Calculated properties

Within r2SCAN+rVV10, Zr2WTiTe8 (C2/m) (-3% biaxial strain in the (100) plane) is found to have a DOS near EF (about ±0.4 eV) of 0.509 states/eV per atom, a strain energy of 16.79 meV per atom and an avg. in-plane stress (+ = tension) of -3.199 GPa.